Calculated properties

| Formula | Space group | Method | Remark | Enthalpy of mixing ΔH_mix from the Cmcm end members AgTaS₃ and AuTaS₃ [meV per atom] |
|---|---|---|---|---|
| AgAuS₆Ta₂ | C2/m | OFR2 | doubtful: it includes the strain energy of another functional's geometry | -3.815 |